Calculated properties

Within r²SCAN+rVV10, CsP₄N₇ (Pnma, No. 62) is found to have a formation enthalpy of -0.69 eV atom⁻¹.
PbBrCl₃ (P2₁/m, No. 11) was studied in r²SCAN+rVV10, where its static relative permittivity equals 18.0.
PtSnS (Pca21) was studied in r²SCAN, where its formation enthalpy equals -0.66 eV atom⁻¹.
Sc₂HfSnB (P4/mmm, No. 123) was studied in PBEsol, where its mean linear thermal expansion coefficient at 300 K (full QHA, PBEsol) equals 8.5 ppm/°C and its fraction of the positive thermal expansion canceled by negative-Grüneisen modes at 300 K (PBEsol) equals 0.0 %.
Within r²SCAN, of the electrons alone, at long wavelengths, Li2ZnSiTe4 (I-42m) is found to have a birefringence δ of 0.141 and an optical index n of 2.556.
Within r²SCAN, Rb2SbCl5 (I4mm) is found to have a high-frequency dielectric constant of 2.92.
Within PBE, LiRh₆BP₃ (P-6m2, No. 187) is found to have a formation enthalpy of -0.63 eV atom⁻¹.
LiScF4 (I41/a) was studied in r²SCAN, where its formation enthalpy equals -3.90 eV atom⁻¹.
Within DD-r²SCANH with spin-orbit coupling, Li₂TaVO₆ (R3, No. 146) is found to have a smallest vertical gap relative to the band gap Eg, both from DD-r2SCANH of 0.13 eV.
ThRu₂Ge₂ (I4/mmm, No. 139) was studied in r²SCAN, where its bulk modulus B equals 164 GPa, its G equals 78 GPa and its modulus of elasticity equals 203 GPa.
Sc₂TeS₂ (Immm, No. 71) (temperature: 300) was studied in Boltzmann equation in PET-OMAD (on a structure that the potential relaxed and DFT didn't), where its Λ50 at 300 K (phonon BTE, MLIP) equals 23.9 nm.
AgGaSiSe₄ (I-4, No. 82) was studied in r²SCAN, where its highest longitudinal piezoelectric stress constant equals 0.18 C/m2, its maximum longitudinal piezoelectric coefficient d33 equals 3.8 pC/N, its highest longitudinal piezoelectric g constant equals 46.1 mV m/N, its highest piezoelectric charge constant in shear equals 7.7 pC/N, its dh equals 0.0 pC/N and its maximum thickness-extensional electromechanical coupling k_t² equals 0.6 %.